First-principles data

| compound | symmetry | system | theory | remark | calculated VBM–CBM gap [eV] | lab value |
|---|---|---|---|---|---|---|
| AgCu2GaS4 | Pmn21 | -1% [001] uniaxial strain | r²SCAN | - | 0.00 | - |
| Pb2GeZnTe4 | Cmmm | - | PBEsol | - | 0.00 | - |
| TiRh2Al5 | Cm | +1.6% [001] uniaxial strain | HSE03+SOC | - | 0.00 | - |
| Ti2Ni3Rh3 | R-3m | - | r²SCAN | - | 0.00 | - |
| alpha-Sn | Fd-3m | +3% shear strain between [001] and [110] | OFR2 | - | 0.00 | unstrained Sn (α, Fd-3m): band gap 0.0 eV (0 K) |
| Cr4CN | I-4m2 | - | r²SCAN | - | 0.00 | - |
| Ti4SiC3 | P63/mmc | - | PBEsol | - | 0.00 | - |
| Ga5N2P2As | Imm2 | -1% [010] uniaxial strain | evGW@r2SCAN | - | 1.49 | - |
| ordered Sn0.5Si3Ge2.5C | R3m | P = 4.5 GPa | r²SCAN | - | 0.00 | - |
| Na2UF6 | Immm | - | r²SCAN | - | 1.07 | - |
| ordered Ba1.5Sr0.5SnO4 | Amm2 | - | DD-PBE0 | - | 5.04 | - |
| KSbSeTe | R3m | - | PBEsol | - | 0.82 | - |
| Ga4Al3As7 | R3 | at 2 GPa | vdW-DF-C09 | doubtful: the result may owe much to the strain of another method's geometry | 1.33 | - |
| C4H14Br2CoN2O6 | P21/c | on the lattice of C4H14Cl2CoN2O6 | HSE06 | - | 4.72 | - |
| LiVBr4 | P2/m | parallel spin alignment | r2SCAN+rVV10 | - | 0.42 | - |
| Cu9In2Ge | P4/mmm | +2% biaxial strain in the (110) plane | HSE06 | - | 0.00 | - |
| Ag3Pd2Sn | C2 | P = 5 GPa | HSE06 | - | 0.00 | - |
| Hf3Pt2NiGe3 | P3m1 | - | HSE06 | - | 1.05 | - |
| C10H9N3 | P-1 | P = 1.5 GPa | r2SCAN+D3(BJ) | - | 2.67 | - |
| Ca3YNP2 | Immm | - | HSEsol | - | 1.27 | - |
| PbO | P63mc | - | ωB97X | - | 6.42 | PbO (litharge (α, tetragonal), P4/nmm): band gap 1.9 eV |
| ordered Mg0.125Cd0.5Zn0.375S | P3m1 | +1.6% [0001] uniaxial strain | HSE06 | - | 2.30 | - |
| La3Ru2Ge3 | C2/m | +2% biaxial strain in the (010) plane | SOGGA | - | 0.00 | - |
| ordered PbS0.25Se0.5Te0.25 | C2/m | (001) in-plane biaxial strain of -1.5% | HSE06 | doubtful: the step to a band edge, which was taken from another method's bands, may not hold here | 0.59 | - |